First-principles data

Within r2SCAN, Mg₁₆PdAl₁₂ (No. 8) is found to have a g(E_F) of 0.32 per eV per atom.

Within r2SCAN, Sc₂TiNi₃ (No. 71) is found to have a 3d-projected electron count per Sc site in the occupied bands of 1.9, an occupied Sc 3d band center relative to the Fermi level of -1.90 eV, a 3d-projected electron count per Ti site in the occupied bands of 3.0, an occupied Ti 3d band center relative to the Fermi level of -2.36 eV, a 3d-projected electron count per Ni site in the occupied bands of 8.8 and an occupied Ni 3d band center relative to the Fermi level of -2.26 eV.

Within r2SCAN, RhAu₃Sn₆ (No. 14) is found to have a partial DOS of Rh 4d states at E_F per eV and Rh atom of 0.41, a partial DOS of Au 5d states at E_F per eV and Au atom of 0.089, a partial DOS of Sn 5s states at E_F per eV and Sn atom of 0.071 and a partial DOS of Sn 5p states at E_F per eV and Sn atom of 0.40.

Within r2SCAN, Sr2Cu3ZnGe4 (P-4m2) is found to have a g(E_F) of 0.34 per eV per atom.

K₂PbNpCl₈ (No. 10) was studied in r2SCAN+rVV10, where its magnetization M equals 0.2 μB per atom.

Within HSE06, YbOsO3 (Cmcm) is found to have a calculated smallest direct gap of 0.96 eV.

Within r2SCAN, Zr₃Co₂Ru (No. 65) is found to have a reflectivity (450 nm) of 51 %, a reflectivity (550 nm) of 49 %, a reflectivity (633 nm) of 48 % and a reflectivity (650 nm) of 48 %.

CePtSi (I41md) was studied in r2SCAN, where its absolute local spin moment on Ce including SOC equals 0.83 μ_B.

Cs3Ag2HP4O14 (P-1) was studied in r2SCAN shifted to the HSE06 gap, where its n (λ = 589 nm, E at 46° to b) equals 1.60, its principal index of refraction at λ = 589 nm with vibration direction 31° from c equals 1.72 and its refractive index n_a at 589 nm equals 2.96.

Within r2SCAN, Sr₂Ir₃CuSb₄ (No. 115) is found to have a ρ × λ (worst axis) of 40.0 ×10⁻¹⁶ Ω m².

Within r2SCAN, BaCaMg₂Si₂ (No. 164) is found to have a modulus of rigidity (G) of 32.9 GPa, an elastic modulus (E) of 79.0 GPa, a ν of 0.20, a density of 2.99 g/cm3, a bulk modulus of elasticity of 42.8 GPa and a universal elastic anisotropy (A_U) of 0.30.

Within r2SCAN, Mg4SnSb (P4/mmm) is found to have an unscreened Drude plasma frequency ħω_p of 4.84 eV, a minimum unscreened plasma energy over polarizations of 4.71 eV, a lowest plasmon energy of 1.46 eV, a width of the transparent region above the plasmon frequency of 0.00 eV, an absorptance averaged over the solar spectrum in the opaque limit of 50 % and a T_lum (film thickness 10 nm) of 37 %.

Li₃B₅O₈(OH)₂ (No. 92) was studied in HSE06, where its calculated smallest direct gap equals 7.94 eV and its calculated E_gap with SO coupling equals 7.88 eV.

Rb₃Ni₂PaO₆ (No. 12) was studied in r2SCAN+U, where its E_f equals -2.1 eV per atom.

Within r2SCAN, Ir₃Cu (No. 12) is found to have an average interband contribution to Im(ε) in the 800–2500 nm range of 84.

Within r2SCAN, ZrAgIn (No. 187) is found to have a bulk modulus B of 102 GPa.

Within r2SCAN shifted to the HSE06 gap, Rb₂BaP₂O₆ (No. 12) is found to have a static refractive index n(0) of 1.64, an ε_inf of 2.70, a n(589 nm) of 1.66, a Δn(λ → ∞) of 0.003, a birefringence (λ = 589 nm) of 0.004 and a ν_d of 56.

Sr₂ZrSnO₆ (No. 225) was studied in r2SCAN, where its cell volume per atom equals 14 Å3/atom.

Within HSE06, CaAcAl3O7 (P21) is found to have a calculated band-gap energy of 5.7 eV.

FeTi₂(PO₄)₃ (No. 167) was studied in r2SCAN+U, where its magnetization M equals 0.3 μB per atom.

Within r2SCAN+rVV10, Ca₂Al(OH)₆Br·2H₂O (No. 2) is found to have a 4p-projected electron count per Br site in the occupied bands of 5.6 and a bromine 4p band centre (filled states only, valence band top at zero) of -0.51 eV.

Within r2SCAN+rVV10, Nd₂Te₃ (No. 62) (remark: 4f levels left out) is found to have a hull distance of 0.0 meV atom⁻¹, a density of 6.86 g/cm3 and an E_form (SOC) of -1.727 eV per atom. Experimentally, it has a density of 7 g/cm³ (orthorhombic, 298 K). Experimentally, Nd2Te3 (phase not stated) has a formation enthalpy of -190 kcal/mol (298 K).

Fe₃W(PO₄)₆ (No. 146) was studied in r2SCAN+U, where its partial DOS of Fe 3d states at E_F per eV and Fe atom equals 0.052, its partial DOS of W 5d states at E_F per eV and W atom equals 0.010, its partial DOS of P 3p states at E_F per eV and P atom equals 0.005 and its partial DOS of O 2p states at E_F per eV and O atom equals 0.24.

Within r2SCAN, Sr4Au7Sn9 (P-4m2) is found to have a mean Sr Bader volume of 20.7 Å^3, a mean Au Bader volume of 28.8 Å^3 and a mean Sn Bader volume of 25.6 Å^3.